DD-r2SCAN run on monoclinic hafnium oxide (P21/c, monoclinic), La substitutional on Hf adjacent to a Zr substitutional on Hf (La_Hf–Zr_Hf), spin-polarized, total moment 2 μB at charge state +1 and 1 μB at charge state 0 (remark: such values missed their lab check) finished: effective phonon frequency ħΩ for charge state +1 in the +1/0 configuration coordinate diagram = 35 meV, reorganization energy in charge state 0, from the optimized geometry of charge state +1 = 1.49 eV, Huang–Rhys factor on the q = 0 potential energy surface, starting from the q = +1 structure = 37, effective phonon frequency ħΩ for charge state 0 in the +1/0 configuration coordinate diagram = 36 meV, emission linewidth at 0 K for electron capture by the +1 charge state = 0.66 eV